Calculated properties

Formula & Case & Method & Remark & Result \\
\hline
m-HfO2 (100) slab in vacuum (P21/c, 6 cation layers) & 1 H2O(ads) per side per cell, cell area 27 Å² & r²SCAN+rVV10 & not checked against measurements; sensitive to the arrangement of H; the k-mesh can miss a band edge & ionisation potential averaged over the two faces 6.96 eV; electron affinity averaged over both surfaces 2.28 eV; calculated E_g (counting any surface states) 4.68 eV \\
polar o-phase (Pca21) ZrO2 (110) film with 8 layers of metal ions and vacuum on both sides & bulk spontaneous polarization along [001], 2×1 surface supercell, clean faces & one-shot HSE06 on r²SCAN+rVV10 orbitals and geometries & this method missed its lab check; the k-mesh can miss a band edge & ionization energy from the bulk VBM averaged over both surfaces 6.85 eV \\
m-Hf0.5Zr0.5O2 (110) slab in vacuum (P21/c, 8 cation layers) & alternate-plane Hf/Zr ordering, ε_biaxial = -3%, bare surfaces & r²SCAN+rVV10 & the same calculation in HSE06 missed its lab check; the k-mesh can miss a band edge & ionization energy (IE) from the bulk VBM to the higher of the two faces' vacuum levels 6.39 eV; bulk-referenced IP of the surface with the lower vacuum energy 6.33 eV \\